DFT results

amorphous Al<sub>2</sub>O<sub>3</sub> surface with an OH density of 7.2 nm⁻², reaction AlMe3 → AlMe2* + Me* (AlMe3 = trimethylaluminium) at a full inhibitor layer of bis(dimethylamino)dimethylsilane (bound by SiMe2(NMe2)2 + H* → SiC4H12N* + C2H7N; 1.8 per nm²), 1.11 nm² slab cell, gas phase at 10 Pa; transition-state theory on optB88-vdW//r2SCAN+rVV10 (remark: not checked against measurements; from a constrained structure, not a true saddle; one patch of a glass that a learned potential made; the product can fall back, so it assumes a further step that takes 1 s; the slab has a lower form; the true top may be higher; with estimated vibrations); common logarithm of the net per-site reaction rate in s⁻¹ at 150 °C, competition from other reactions ignored -10.8; common logarithm of the net per-site reaction rate in s⁻¹ at 250 °C, competition from other reactions ignored -8.8; common logarithm of the net per-site reaction rate in s⁻¹ at 350 °C, competition from other reactions ignored -9.3
clean (111) facet of Cu, reaction RuO4 → RuO3* + O* at a full inhibitor layer of ethanol (bound by EtOH → C2H5O* + ½ H2; 4.7 per nm²), less one molecule per cell,, 1.48 nm² slab cell, gas phase at 10 Pa; transition-state theory on rev-vdW-DF2//r2SCAN+rVV10 (remark: not checked against measurements; an unconfirmed saddle; its electronic state is in doubt; the inhibitors move aside, over an unknown barrier; the product can fall back, so it assumes a further step that takes 1 s; with estimated vibrations); common logarithm of the net per-site reaction rate in s⁻¹ at 150 °C, competition from other reactions ignored -2.6; common logarithm of the net per-site reaction rate in s⁻¹ at 250 °C, competition from other reactions ignored -2.0; common logarithm of the net per-site reaction rate in s⁻¹ at 350 °C, competition from other reactions ignored -1.5